At the PBEsol on rescaled r2SCAN geometries level, mode I cleavage on (010) in Ga2O3 in C2/m (β-Ga2O3-type structure, axes b < c < a, β = 104°, cleaved across a 1.52 Å interplanar gap, mixed Ga/O termination on both faces) (remark: not checked against measurements) shows a rigid decohesion energy (sum over both surfaces, no relaxation) of 4.65 J m⁻² and a peak cohesive stress in unrelaxed cleavage, approximated by the stress at r2SCAN's peak-stress opening of 37.1 GPa.
At the LDA level, the polar Pca2₁ phase of Hf0.5Zr0.5O2 with 3.12 cat.% Sc and F on 1.56% of anion sites (no applied stress, random alloy modelled by one Zr16Hf15ScO63F SQS, single-domain, axis convention: 1 the longest axis, 3 parallel to P on the fluorite-referenced branch) (remark: not checked against measurements) shows a piezoelectric coefficient e33 of -1.55 C/m², a piezoelectric coefficient e31 of -1.21 C/m², a piezoelectric coefficient e32 of -1.50 C/m², a piezoelectric coefficient e15 of -0.18 C/m² and a piezoelectric coefficient e24 of 0.71 C/m².
At the r2SCAN+rVV10 level, the etch step (*Ge)(*GeH)2Ge(NH2) + HCl(g) → (*Ge)(*GeH)GeCl(NH2) + *GeH2 (HCl breaking the Ge-Ge chain bond) on slab of Ge(110) whose top-layer atoms are each capped with one H (1.36 nm² supercell) (remark: its k-points omit Γ, so the gap may be too wide) shows a calculated pre-reaction bandgap of the thin slab with surface states of 2.12 eV, a calculated thin-slab band gap including surface states at the transition state of 1.81 eV and a calculated thin-slab energy gap with the products still on the surface, taking surface states into account of 1.91 eV.
According to r2SCAN+rVV10, the reaction 1/2 H2(g) → H(surface) on initially adsorbate-free β-Si3N4(0001) surface in a rearranged configuration, carrying adsorbed H at 18.7/nm² (surface unit cell of 1.50 nm²) (remark: not checked against measurements; a rebuilt layer, which a real surface needn't reach; its edge-sharing tetrahedra may be unusually reactive) has an avg. reaction energy, zero to current coverage of -0.75 eV and an average ΔE of reaction over the coverage range from 12.0 per nm² to the present coverage of 0.23 eV.
According to r2SCAN ΔSCF, a Ti atom (bonded to 3 N at 2.00 to 2.14 Å and 3 O at 2.03 to 2.17 Å; bonded to the added O; in the electrode's outer plane) at interstitial O (0.9 Å outside the electrode's outer plane) in a stack of TiN(111)/monoclinic HfO2(001)/TiN(111) capacitor (remark: atoms' shifts narrowly missed their lab check; one small model of the interface) has a Fermi-level-referenced Ti 2p3/2 binding energy (calibrated with one measured line) of 455.02 eV and a Ti 2p XPS peak shift on the binding-energy scale, measured from the mean position inside the defect-free electrode of -0.19 eV.
At the r²SCAN level, an excess argon atom in a-Ti37Al27C36 (in one cell, at the most stable site, with nearby atoms Ti 2.67, C 2.85, Al 2.89, Ti 2.89, Ti 3.12 Å away) (remark: a most stable site has a host atom moved to another place, and a lower one may have been missed; a learned potential made the glass) shows a lowest of the three local vibrational mode (LVM) frequencies of Ar in the frozen host of 161 cm^-1, a rigid-host ν_vib(Ar) for the middle of the three modes of 189 cm^-1 and a highest of the three Ar vibrational frequencies with host atoms fixed of 200 cm^-1.
At the r2SCAN on rescaled PBEsol geometries level, cleavage along a (0001) plane decorated with He interstitials in Co in P63/mmc (4.78 He atoms/nm² (1 per 4 primitive surface cells), charge-neutral supercell, cleaved between atomic layers 1.98 Å apart) (remark: not checked against measurements) shows a rigid ΔW_sep per He atom (doped minus pure crystal) of -2.00 eV, an ideal cleavage strength (rigid separation, estimated at the opening where the PBEsol stress peaks) of 22.0 GPa and a peak traction change Δσ_max/σ_max,0 relative to the pure crystal (estimated at the PBEsol peak opening) of -36.7 %.
According to r2SCAN on r2SCAN+rVV10 geometries, a surface Hf atom (bonded to 5 O, and to Cl of the adsorbate; 0.6 Å below the adsorbate-free surface's top heavy atom) beside intact adsorbed HfCl4 on pristine monoclinic HfO2(001) (surface coverage 0.95 nm⁻²) (remark: the surface is metastable, as it has a lower form; partly dissociated, with a bond stretched by over 18%; a bond of the surface opens) has an atoms-in-molecules (AIM) charge on Hf in the ground state of 2.60 e and an atoms-in-molecules (AIM) charge on Hf with the core vacancy present and its charge counted of 2.73 e.
At the HSE level, the (V_O–La_Zr) defect complex in baddeleyite (ZrO2) (minimum-energy configuration at every charge state) (remark: the supercell may bias an open shell's anisotropy; not checked against measurements) shows a lowest principal elastic dipole moment at charge 0 (positive sign: defect expands the lattice) of 4.3 eV, a second-largest principal component of the elastic dipole tensor for charge state 0 (positive if the defect expands the lattice) of 12.0 eV and an elastic dipole tensor, max. principal value (q = 0, > 0 for expansion) of 16.3 eV.
According to r²SCAN, an O atom (bonded to 4 In at 2.12 to 2.24 Å) (the lower in coupling of 2 such) in amorphous mixed oxide of indium, gallium and zinc in the atomic proportions 10:1:1 (quenched structure 5, no defects) (remark: such values missed their lab check; a learned potential made the glass) has a ¹⁷O quadrupole coupling C_Q (eQV_zz/h) of -1.49 MHz and an EFG asymmetry parameter η of 0.51.
According to ωB97M-V//r2SCAN+rVV10, the etch step (*O)2SiF2 + HF(g) + NH3(g) → (*O)SiF3 + *OH + NH3(g) (HF breaking the Si-O back bond, with NH3 as the proton's relay) on hydroxylated α-quartz SiO2(0001) with 9.7 geminal silanols per nm² (surface unit cell of 1.44 nm²) (remark: not checked against measurements; a better way to the gas may need less) has a product desorption energy of 0.57 eV.
According to LDA on PBEsol geometries, randomly placed Cl atoms on Si sites in RuSi in Pm-3m (6.1 per 100 lattice sites, or 12% of the Si sites) has a g(EF), electronic density of states per atom at the Fermi level of 0.32 states/(eV atom).